Calculated properties

At the r²SCAN level, O vacancy in amorphous ZrO2 stack with TiN(001) electrodes and 5.2 extra O per nm² (site coordinated to 1 Ti and 2 Zr, 2.0 Å from the electrode's surface plane at interface 2, 8.6×10¹³ cm⁻²) (remark: one site in one model; the defect moves or rebonds away from this site; includes another atom's leaving its site) shows an electrons donated by the defect to the electrode (Bader) of 1.02 and a shortest interatomic distance across the vacancy (Ti–Zr) of 3.45 Å.

At the r²SCAN level, La on Hf's site in a stack of monoclinic HfO2(001) between TiN(111) electrodes (2.7 Å from the electrode's outer plane at interface 1, at a site bonded to 6 O, 6.3×10¹³ per cm²) (remark: one site in one model) shows an electrons donated by the defect to the electrode (Bader) of 0.43, a d_min of the La atom (bond to O) of 2.29 Å and a Bader charge on La of 1.90 e.

According to HSE, O vacancy in amorphous HfO2 stack with TaN(001) electrodes and 4.8 extra O per nm² (site in the amorphous HfO2 film with 4 Hf bonds, 9.6 Å from the electrode's outermost plane at interface 2, 8.0×10¹³ cm⁻²) (remark: one site in one model; unstable Bader basins) has an electrons donated by the defect to the electrode (Bader) of 0.02.

At the HSE level, N on the O site of o-Hf0.5Zr0.5O2 sandwiched between TiN(111) electrodes having 5.6 more O per nm² (6.3×10¹³ defects/cm² in orthorhombic Hf0.5Zr0.5O2, on sites bonded to 2 Hf and 1 Zr, 4.0 Å from the electrode's outermost atomic layer at interface 1) (remark: one site in one model; run without spin) shows an electrons donated by the defect to the electrode (Bader) of -0.43, a d_min of the N atom (bond to Hf) of 2.01 Å and a Bader charge on N of -1.72 e.

At the HSE level, La-for-Hf substitution in the amorphous HfO2 layer of an Pt(111)-electrode stack (z = 2.6 Å from the electrode's outer plane, interface 1, 6 O coordination, 9.9×10¹³ cm⁻²) (remark: one site in one model; includes another atom's leaving its site; run without spin) shows an electrons donated by the defect to the electrode (Bader) of -0.59 and a Bader charge on La of 2.15 e.